Computed values

Q: What does DFT (r2SCAN) give for As on O's site in ZnInGaO4 (space group R3m) (ordered model, (1 Ga + 3 Zn)-coordinated O site, charge -1)?
A: The arsenic–zinc distance for the 3 closest zinc neighbors is 2.28 Å, the As–Zn bond-stretching force constant (3 nearest Zn neighbours) is 9.4 eV/Å², the nearest-neighbor As–Ga distance is 2.30 Å and the As–Ga stretching force constant for the nearest Ga atom is 10.5 eV/Å².